IrCl(OH)(g) dissociating to IrCl(g) and OH(g) by B2GP-PLYP-D3(BJ)//ωB97X-D3(BJ) (remark: not checked against measurements) → 0 K bond dissociation energy 3.80 eV
the gas-phase dissociation CF3CH2CH3 → CF3 + C2H5, parent molecule: 1,1,1-trifluoropropane by B2GP-PLYP-D3(BJ)//ωB97X-D3(BJ) (remark: not checked against measurements) → 0 K bond dissociation energy 4.21 eV
N atom loss from gaseous ICN to form CI, parent molecule: cyanogen iodide by B2GP-PLYP-D3(BJ)//ωB97X-D3(BJ) (remark: not checked against measurements) → 0 K bond dissociation energy 8.31 eV
gas-phase dissociation Mo(NtBu)2Me → Mo(NtBu)Me + NtBu by r2SCAN-D4//ωB97X-D3(BJ) (remark: not checked against measurements; the double hybrid and the other functionals disagree) → 0 K bond dissociation energy 4.74 eV
gas-phase dissociation WF5(NHtBu) → WF4(NHtBu) + F by r2SCAN-D4//ωB97X-D3(BJ) (remark: not checked against measurements) → 0 K bond dissociation energy 4.71 eV
the gas-phase dissociation RuFCl2 → RuFCl + Cl by B2GP-PLYP-D3(BJ)//ωB97X-D3(BJ) (remark: not checked against measurements; an electronic state is unsure) → 0 K bond dissociation energy 2.32 eV
the gas-phase dissociation ReO2F3 → ReO2F2 + F by r2SCAN-D4//ωB97X-D3(BJ) (remark: not checked against measurements) → 0 K bond dissociation energy 4.44 eV
RhCl(NH2)(g) dissociating to RhCl(g) and NH2(g) by r2SCAN-D4//ωB97X-D3(BJ) (remark: not checked against measurements; a ground state's spin is unsure) → 0 K bond dissociation energy 2.59 eV